When Co₇Cr (P6̄m2) is calculated with DFT (r2SCAN), the nearest neighbours (Co–Co) is 2.45 Å and the nearest neighbours (Cr–Co) is 2.49 Å.
When Cu3Au4Zn2 (C2/m) is calculated with DFT (r2SCAN), the nearest neighbours (Cu–Zn) is 2.61 Å, the nearest neighbours (Cu–Au) is 2.65 Å and the nearest neighbours (Au–Zn) is 2.66 Å.
When CrTlTeO₆ (P3̄1c) is calculated with DFT (r2SCAN), the nearest neighbours (Te–O) is 1.93 Å, the nearest neighbours (Cr–O) is 1.97 Å and the nearest neighbours (Tl–O) is 2.29 Å.
We ran r2SCAN+rVV10 on C10H7O5W (P-1) and found that its nearest neighbours (H–C) is 1.08 Å, its nearest neighbours (C–O) is 1.15 Å, its nearest neighbours (C–C) is 1.42 Å and its nearest neighbours (W–C) is 1.95 Å.
We ran DFT (r2SCAN) on Al₆AuCuTh₂ (P4mm) and found that its nearest neighbours (Cu–Al) is 2.37 Å, its nearest neighbours (Au–Al) is 2.48 Å and its nearest neighbours (Th–Al) is 3.20 Å.
When C₂H₂₀CuLi₂N₆O₂₂P₆ (P1̄) is calculated with r2SCAN+rVV10, the nearest neighbours (O–H) is 0.97 Å, the nearest neighbours (N–H) is 1.01 Å, the nearest neighbours (C–N) is 1.33 Å, the nearest neighbours (P–O) is 1.48 Å, the nearest neighbours (Li–O) is 1.87 Å and the nearest neighbours (Cu–O) is 1.94 Å.
We ran DFT (r2SCAN) on Al₆AgSr (P4/mmm) and found that its nearest neighbours (Al–Al) is 2.59 Å, its nearest neighbours (Ag–Al) is 2.64 Å and its nearest neighbours (Sr–Al) is 3.38 Å.
We ran DFT (r2SCAN) on ZnPd₂Sc₄ (R3̄m) and found that its nearest neighbours (Sc–Pd) is 2.78 Å and its nearest neighbours (Sc–Zn) is 2.87 Å.
When Al₁₁FeSr (C2/m) is calculated with DFT (r2SCAN), the nearest neighbours (Fe–Al) is 2.57 Å, the nearest neighbours (Al–Al) is 2.59 Å and the nearest neighbours (Sr–Al) is 3.29 Å.
When PaHI₆ (C2/m) is calculated with r2SCAN+rVV10, the nearest neighbours (H–I) is 1.91 Å and the nearest neighbours (Pa–I) is 2.90 Å.
When Rh₉La₂Ba (R3̄m) is calculated with DFT (r2SCAN), the nearest neighbours (Rh–Rh) is 2.64 Å, the nearest neighbours (La–Rh) is 3.06 Å and the nearest neighbours (Ba–Rh) is 3.11 Å.
We ran DFT (r2SCAN) on Sn₃MnV₁₂ (Pmmm) and found that its nearest neighbours (V–V) is 2.23 Å, its nearest neighbours (V–Mn) is 2.60 Å and its nearest neighbours (V–Sn) is 2.72 Å.
We ran r2SCAN+U on Pu₂Li₆O₇ (P1̄) and found that its nearest neighbours (Li–O) is 1.88 Å and its nearest neighbours (Pu–O) is 2.13 Å.
When CoSb₂F₁₂ (P1̄) is calculated with r2SCAN+U+rVV10, the nearest neighbours (Sb–F) is 1.85 Å and the nearest neighbours (Co–F) is 2.04 Å.
We ran r2SCAN+U on U3O6S2 (Amm2) and found that its nearest neighbours (U–O) is 2.06 Å and its nearest neighbours (U–S) is 2.68 Å.
When Zn₂Co₃Ti (Cmmm) is calculated with DFT (r2SCAN), the nearest neighbours (Co–Zn) is 2.48 Å and the nearest neighbours (Ti–Co) is 2.49 Å.
We ran DFT (r2SCAN) on Ga₆YLa (P6̄m2) and found that its nearest neighbours (Ga–Ga) is 2.69 Å, its nearest neighbours (Y–Ga) is 3.10 Å and its nearest neighbours (La–Ga) is 3.14 Å.
We ran DFT (r2SCAN) on ReSrON₂ (P1) and found that its nearest neighbours (Re–N) is 1.81 Å, its nearest neighbours (Re–O) is 2.02 Å, its nearest neighbours (Sr–O) is 2.61 Å and its nearest neighbours (Sr–N) is 2.69 Å.
We ran DFT (r2SCAN) on Mg2PdAl6 (P-3m1) and found that its nearest neighbours (Pd–Al) is 2.59 Å and its nearest neighbours (Mg–Al) is 3.04 Å.
We ran DFT (r2SCAN) on CaSc5In3 (P63/mcm) and found that its nearest neighbours (Sc–In) is 2.88 Å, its nearest neighbours (Ca–Ca) is 3.22 Å and its nearest neighbours (Sc–Sc) is 3.22 Å.
When C₆H₂₈As₄N₂O₂₀Zn₄ (P1̄) is calculated with r2SCAN+rVV10, the nearest neighbours (H–O) is 0.99 Å, the nearest neighbours (N–H) is 1.06 Å, the nearest neighbours (H–C) is 1.09 Å, the nearest neighbours (As–O) is 1.67 Å and the nearest neighbours (Zn–O) is 2.03 Å.
When Y4AuAl3 (P4/mmm) is calculated with DFT (r2SCAN), the nearest neighbours (Y–Au) is 3.10 Å and the nearest neighbours (Y–Al) is 3.11 Å.
When TaFeO₄ (Pbcn) is calculated with r2SCAN+U, the nearest neighbours (Ta–O) is 1.90 Å and the nearest neighbours (Fe–O) is 2.02 Å.
We ran DFT (r2SCAN) on RhCa₂As₂ (C2/m) and found that its nearest neighbours (Rh–As) is 2.43 Å and its nearest neighbours (Ca–As) is 2.88 Å.
When Ti₃Cr₃Fe₂Li₄O₁₆ (P1) is calculated with r2SCAN+U, the nearest neighbours (Li–O) is 1.75 Å, the nearest neighbours (Cr–O) is 1.86 Å, the nearest neighbours (Ti–O) is 1.88 Å and the nearest neighbours (Fe–O) is 1.97 Å.
When Ga₂InI₃ (I4/mmm) is calculated with r2SCAN+rVV10, the nearest neighbours (Ga–I) is 3.17 Å and the nearest neighbours (In–I) is 3.32 Å.
We ran DFT (r2SCAN) on Pt₅Ni₄ (I4/mmm) and found that its nearest neighbours (Ni–Ni) is 2.48 Å and its nearest neighbours (Pt–Pt) is 2.62 Å.
When Ga₂Pt₈Ni (C2/m) is calculated with DFT (r2SCAN), the nearest neighbours (Pt–Ga) is 2.53 Å and the nearest neighbours (Ni–Pt) is 2.60 Å.
When HfEuO₃Cl (C2/m) is calculated with DFT (r2SCAN), the nearest neighbours (Hf–O) is 1.99 Å, the nearest neighbours (Eu–O) is 2.24 Å and the nearest neighbours (Eu–Cl) is 2.88 Å.
When AlHfRh₂ (I4/mmm) is calculated with DFT (r2SCAN), the nearest neighbours (Rh–Al) is 2.72 Å and the nearest neighbours (Rh–Hf) is 2.72 Å.
We ran DFT (r2SCAN) on Pd₁₄NbZr (P4/mmm) and found that its nearest neighbours (Nb–Pd) is 2.75 Å, its nearest neighbours (Pd–Pd) is 2.76 Å and its nearest neighbours (Zr–Pd) is 2.77 Å.
When Zn₃Ba₂Ge (Fmmm) is calculated with DFT (r2SCAN), the nearest neighbours (Zn–Ge) is 2.52 Å and the nearest neighbours (Ba–Zn) is 3.46 Å.